{"formula": "MnCd3Te4", "sg": "No. 25", "xc": "r²SCAN", "ρ_calc [g/cm³]": 5.45, "decomposition energy (negative if stable) [meV per atom]": 7, "atomization energy per atom [eV atom⁻¹]": 2.51}
{"formula": "CaRbBr3", "sg": "No. 62", "xc": "r²SCAN", "ρ_calc [g/cm³]": 3.57, "decomposition energy (negative if stable) [meV per atom]": -18, "atomization energy per atom [eV atom⁻¹]": 3.58}
{"formula": "Nb2TiC3", "sg": "No. 15", "xc": "r²SCAN", "ρ_calc [g/cm³]": 6.85, "decomposition energy (negative if stable) [meV per atom]": -5, "atomization energy per atom [eV atom⁻¹]": 7.52, "D(E_F) [per eV per atom]": 0.30}
{"formula": "ScY7O12", "sg": "No. 15", "xc": "r²SCAN", "ρ_calc [g/cm³]": 4.91, "decomposition energy (negative if stable) [meV per atom]": 14, "atomization energy per atom [eV atom⁻¹]": 7.21}
{"formula": "Ba3InB3O9", "sg": "No. 148", "xc": "r²SCAN", "ρ_calc [g/cm³]": 5.27, "decomposition energy (negative if stable) [meV per atom]": -32, "atomization energy per atom [eV atom⁻¹]": 6.12}
{"formula": "CuNa4O3", "sg": "No. 9", "xc": "r²SCAN+U+rVV10", "ρ_calc [g/cm³]": 2.97, "decomposition energy (negative if stable) [meV per atom]": 39}
{"formula": "AlMg2Sc", "sg": "No. 216", "xc": "r²SCAN", "ρ_calc [g/cm³]": 2.47, "decomposition energy (negative if stable) [meV per atom]": 96, "atomization energy per atom [eV atom⁻¹]": 2.90, "D(E_F) [per eV per atom]": 0.27}
{"formula": "VMg5O6", "sg": "No. 10", "xc": "r²SCAN+U", "ρ_calc [g/cm³]": 3.94, "decomposition energy (negative if stable) [meV per atom]": 4}
{"formula": "Li2CdGeS4", "sg": "Pmn21", "xc": "r²SCAN+rVV10", "ρ_calc [g/cm³]": 3.23, "decomposition energy (negative if stable) [meV per atom]": -11, "atomization energy per atom [eV atom⁻¹]": 3.60}
{"formula": "Li2SiSe3", "sg": "Cmc21", "xc": "r²SCAN", "ρ_calc [g/cm³]": 3.35, "decomposition energy (negative if stable) [meV per atom]": 9, "atomization energy per atom [eV atom⁻¹]": 3.57}
{"formula": "Ga16Rh7Zr6", "sg": "No. 225", "xc": "r²SCAN", "ρ_calc [g/cm³]": 8.49, "decomposition energy (negative if stable) [meV per atom]": 40, "atomization energy per atom [eV atom⁻¹]": 4.76, "D(E_F) [per eV per atom]": 0.56}
{"formula": "Ti2Ge3", "sg": "No. 64", "xc": "r²SCAN", "ρ_calc [g/cm³]": 6.21, "decomposition energy (negative if stable) [meV per atom]": 124, "atomization energy per atom [eV atom⁻¹]": 4.61, "D(E_F) [per eV per atom]": 0.43}